When an O atom (bonded to 2 In, 1 Ga and 1 Zn; to 1 In, 1 Ga and 1 Zn without the defect; 3.36 Å from the defect) at an O vacancy (charge 0; the missing O was bonded to 2 In and 1 Ga; nearest metals In at 1.5 Å, In at 2.0 Å, Ga at 2.9 Å, Ga at 3.2 Å and In at 3.2 Å) in InGaZnO4 in a low-density amorphous state at 5.53 g/cm³ is calculated with LAK on r²SCAN geometries (remark: such values missed their lab check; a learned potential made the glass), the nuclear quadrupole coupling constant C_Q of ¹⁷O is 4.15 MHz.
When a C atom (in C4H11OSi; bonded to 2 H, O and C) of the adsorbed product of the step O-H* + SiMe3(OEt) → O-SiMe2(OEt)* + CH4 on α-cristobalite SiO2(101) with 4.9 Q³ silanols/nm² (coverage 0.61 × 10¹⁴ cm⁻²) is calculated with r²SCAN ΔSCF on r²SCAN+rVV10 geometries (remark: its lab check passed, but had no case like this; the product may have lower forms), the C 1s BE (vs. E_vac of the adsorbate-free surface, one-point calibration to experiment) is 292.67 eV.